Simulation summary

Crystal	Symmetry	Method	Volume, as a learned potential alone relaxes it [Å³ per atom]	Formation energy, as a learned potential alone relaxes it [eV per atom]	Energy above rivals, as a learned potential alone relaxes it [meV per atom]
intermetallic PrMg2	P-62m	a learned potential, which relaxed it where DFT didn't	27.42	-0.037	79